Sr2HfTiO6 (space group P21/c); r2SCAN meta-GGA; crystallographic density Dx 6.47 g/cc; formation energy with respect to competing phases 13 meV/atom; atomisation energy per atom 6.71 eV/atom